Computed values

Formula  Symmetry  Case  experiment  Functional  Remark  Surface formation energy [J/m²]
FeB-type TiSi  Pnma  (100) surface, 9.7 Å film  -  PET-OMat-S (machine-learned potential)  -  2.27
cuprite (Cu2O)  -  (111)-oriented surface, t_film = 7.3 Å  -  PET-OMat-S+D3(BJ) (machine-learned potential)  -  1.21
Y2O3(0001) slab  R-3c, rhombohedral  t_film = 5.0 Å  Y2O3 (cubic, Ia-3): mean surface energy 1.66 J/m² (surface enthalpy)  GGA-PBE  -  1.26
4H-Ag(0001) slab  P63/mmc, hexagonal  t_film = 4.8 Å  Ag (Fm-3m): mean surface energy 1.14 J/m²  GGA-PBEsol  -  1.00
PaBr4(101) slab  I41/amd, tetragonal  t_film = 11.8 Å  -  r²SCAN  doubtful: it includes the strain energy of another functional's geometry  0.01
AgGaSeTe(11-20) slab  P3m1, trigonal  t_film = 7.7 Å  -  PET-OMat-S (machine-learned potential)  -  -0.45
ordered In0.8Al0.2Sb(010) slab  Cm, monoclinic  t_film = 4.6 Å  -  vdW-DF-C09  doubtful: it includes the strain energy of another functional's geometry  0.51
TiNbRu2(110) slab  Fm-3m, cubic  t_film = 8.7 Å  -  GGA-PBEsol  -  2.37
hcp Ru(10-10) slab  -  t_film = 9.3 Å  -  PW91  doubtful: it includes the strain energy of another functional's geometry  2.89
Ga3As2Sb(11-20) slab  P3m1, trigonal  t_film = 8.2 Å  -  vdW-DF-cx  doubtful: it includes the strain energy of another functional's geometry  0.66
W2MoSi6(001) slab  Fmmm, orthorhombic  t_film = 13.6 Å  -  GGA-PBEsol  -  2.57
CuPt-ordered In0.5Al0.5P(11-20) slab  -  t_film = 12.1 Å  -  GGA-PBE  -  0.67
C11b MoSi2(001) slab  -  t_film = 7.8 Å  -  GGA-PBE  doubtful: it includes the strain energy of another functional's geometry  2.30
YGaAl2N4(010) slab  C2/m, monoclinic  t_film = 7.7 Å  -  GGA-PBEsol  -  2.29
ordered W0.5Mo0.5Si2(010) slab  Cmmm, orthorhombic  t_film = 3.9 Å  -  GGA-PBE  -  2.32
InAl2PAs2  I-4m2  (100) surface, 6.1 Å film  -  PET-MAD-S 1.6 (machine-learned potential)  -  0.82